{"formula": "H-phase Ti2AlC", "xc": "DFT (r2SCAN)", "remark": "the same as without the splitting, since it is a metal in r²SCAN", "ω_max(Γ) with LO-TO splitting [cm-1]": 651}